Calculated properties

Q: What does DFT-PBEsol give for Ti2V4Co5Ir (Imm2)?
A: The average nearest-neighbor distance around V (CN = 14) is 2.693 Å.